At the PBE+D3(BJ) level, TiSn2S2Se4 (No. 156) (uniaxial strain ∥ [11-20]: +1%) shows a V/N of 23.1 Å³ per atom.